clean amorphous HfO2 surface, etch step *HfF + HF(g) → *HfF-F + H (on 1 O) (HF splitting its H-F bond; once the site has reacted with 1 HF), 1.19 nm² cell by r²SCAN+rVV10 (remark: one patch of a glass that a learned potential made) -> length of the newly formed Hf-F bond in the product 2.12 Å